DFT results

* amorphous HfO2 with 6.7 F per nm², reaction HfCl4 → HfCl3* + Cl* at a full inhibitor layer of aniline (bound by aniline → aniline*; 3.3 per nm²), less one molecule per cell,, 1.19 nm² cell: HSE06-D3(BJ)//r²SCAN+rVV10 (remark: not checked against measurements; a lower path may exist; one patch of a glass that a learned potential made; the slab has a lower form; the top may be a constrained point on the way into the layer; the top of the way in, as none of the reaction's own was located) apparent barrier (transition state vs. separated reactants) -1.06 eV, transition-state destabilization by the inhibitor (positive if raised), inhibited minus uninhibited surface at their respective best sites 0.43 eV
* bare W(110), reaction C6H6N* + NH3 → aniline + NH2* at a full inhibitor layer of aniline (bound by aniline → C6H6N* + ½ H2; 2.7 per nm²), 1.48 nm² cell: optB88-vdW//r²SCAN+rVV10 (remark: r2SCAN+rVV10 missed its lab check on layers' densities and losses) apparent barrier (transition state vs. separated reactants) 0.40 eV, reaction energy to the adsorbed products, relative to the separated reactants 0.32 eV, reaction energy from the separated reactants to the separated products 1.14 eV, desorption energy of the gaseous by-product 0.82 eV